Simulation summary

With HSE06, we obtain for interstitial Ru in 4H-SiC in P63mc (4H polytype, charge -1, spin 1/2, about C1 symmetry, nucleus: C with 4 Si at 1.85 to 1.89 Å, 4.7 Å from the atom with the most spin) a principal ¹³C hyperfine value (smallest in size) of 20.3 MHz, a principal ¹³C hyperfine value (middle in size) of 20.4 MHz, a principal ¹³C hyperfine value (largest in size) of 26.3 MHz and a core-polarization part of the isotropic ¹³C hyperfine coupling of -1.50 MHz.
With HSE06, we obtain for Ge at a substitutional site neighboring O at a substitutional site (GeC–OC) in diamond (carbon) (charge -1, spin 1/2, about C1 symmetry, nucleus: C with 3 C at 1.48 to 1.49 Å, with the most spin) a principal ¹³C hyperfine value (smallest in size) of 86.9 MHz, a principal ¹³C hyperfine value (middle in size) of 88.6 MHz, a principal ¹³C hyperfine value (largest in size) of 308 MHz and a core-polarization part of the isotropic ¹³C hyperfine coupling of -87.9 MHz.